First-principles data

Formula  System  Functional  Remark  Result
Ru(cyclo[CCHCHCHCH])(CH3)(CO)2 adsorbed on Ru(0001)  -  optB88-vdW//rev-vdW-DF2  the same calculation in rev-vdW-DF2 missed its lab check  formation energy ΔEf with respect to solid ruthenium and gaseous CH₄, H₂O and H₂ 6.84 eV
NH₂ adsorbed on the Mo (111) facet  -  r2SCAN+rVV10//rev-vdW-DF2  the same calculation in rev-vdW-DF2 missed its lab check  formation energy relative to NH₃(g) and H₂(g) -1.33 eV
V_O in a-InGaZnO₄  site average, EF at the conduction-band edge, referenced to ½O₂  HSE06 (relaxed in HSE06)  a learned potential made the glass; not checked against measurements  E_form, charge state +2 3.31 eV